Compound  Symmetry  System  Method  Result
CaScPt2Al  I-4m2  Al_Ca^× defect, periodic cell with 25 atoms  r2SCAN+rVV10  DOS within ~0.4 eV of EF 0.499 states/eV per atom
Cu2Sb-type MnAlGe  P4/nmm  Sn substituting for Ge, 25% Sn  HSE06  DOS within ~0.4 eV of EF 0.297 states/eV per atom; DOS spin polarization near EF -16.72 %; M_tot per cell 14.45 Bohr magnetons; largest local magnetic moment (spin contribution) 3.905 Bohr magnetons
Ti5Ta3C4  R3m  -  HSE06  DOS within ~0.4 eV of EF 0.443 states/eV per atom
Cu2ZnAlTe4  I-42m  -  r²SCAN  DOS within ~0.4 eV of EF 0.457 states/eV per atom